DFT results

Compound; Symmetry; System; Theory; Remark; RPBE energy of the O₂ dissociation transition state relative to the gas-phase molecule and clean surface [eV]
tetragonal Ca₂Pt₇InAs₃; I4̄m2; (116)-oriented surface; RPBE; on (116), next to Ca, at a higher saddle than the lowest, with the bond at 1.37 Å; -0.22
trigonal Ca₃Cu₂Pb₂As₄; P3̄m1; (0001)-oriented surface; RPBE; on (0001), nearest to Pb, at a higher saddle than the lowest, with the bond at 1.40 Å; 0.65
orthorhombic Ca₃Pd₄As₄; Pmmm; (112)-oriented surface; RPBE; on (112), next to As and Ca, at a higher saddle than the lowest, with the bond at 1.64 Å; -1.58